DFT results

| Crystal | Case | Method | Remark | Result |
|---|---|---|---|---|
| bare W(110) | MoF6 adsorbed on a full inhibitor layer of aniline (bound by aniline → C6H6N* + ½ H2; 2.7 per nm²), less one molecule per cell,, 1.48 nm² cell, gas at 10 Pa | transition-state theory on r2SCAN+rVV10 | not checked against measurements; with estimated vibrations | log10(equilibrium coverage) of the molecularly adsorbed species at 400 °C, as a fraction of sites and with reactions neglected 0.0 |
| hydroxylated monoclinic HfO$_{2}$($\bar{1}$11) surface with 2.3 terminal and 2.3 bridging OH groups per nm² | MoCl5 adsorbed on a full inhibitor layer of (dimethylamino)trimethylsilane (bound by SiMe3(NMe2) + H* → SiC3H9* + C2H7N; 3.1 per nm²), less one molecule per cell,, 1.31 nm² slab cell, gas phase at 10 Pa | transition-state theory on HSE06-D3(BJ)//r2SCAN+rVV10 | not checked against measurements; the reference layer relaxed to a lower form; with estimated vibrations | log10(equilibrium coverage) of the molecularly adsorbed species at 400 °C, as a fraction of sites and with reactions neglected -3.2 |
| α-cristobalite SiO2(101) with 4.9 single silanols per nm² | tetrakis(ethylmethylamido)hafnium adsorbed, 1.63 nm² cell, gas at 10 Pa | transition-state theory on HSE06-D3(BJ)//r2SCAN+rVV10 | not checked against measurements | log10(equilibrium coverage) of the molecularly adsorbed species at 250 °C, as a fraction of sites and with reactions neglected -4.9 |
| bare TiN(100) slab | Mo(CO)6 adsorbed on a full inhibitor layer of (dimethylamino)dimethyl(octyl)silane (bound by SiMe2(nOct)(NMe2) → SiC12H28N* + ½ H2; 1.1 per nm²), 1.78 nm² slab cell, gas phase at 10 Pa | transition-state theory on optB88-vdW//r2SCAN+rVV10 | not checked against measurements; with estimated vibrations | log10(equilibrium coverage) of the molecularly adsorbed species at 250 °C, as a fraction of sites and with reactions neglected -5.0 |
| bare Ru(0001) surface | TiBr4 adsorbed on a full inhibitor layer of butanethiol (bound by BuSH → C4H9S* + ½ H2; 5.7 per nm²), 1.57 nm² slab cell, gas phase at 10 Pa | transition-state theory on rev-vdW-DF2//r2SCAN+rVV10 | not checked against measurements; with estimated vibrations | log10(equilibrium coverage) of the molecularly adsorbed species at 400 °C, as a fraction of sites and with reactions neglected -9.0 |
| bare Cu(111) | HfCl4 adsorbed on a full inhibitor layer of FC6H4NH2 (bound by FC6H4NH2 → C6H5NF* + ½ H2; 5.4 per nm²), 1.48 nm² cell, gas at 10 Pa | transition-state theory on r2SCAN+rVV10 | not checked against measurements; with estimated vibrations | log10(equilibrium coverage) of the molecularly adsorbed species at 250 °C, as a fraction of sites and with reactions neglected -8.8 |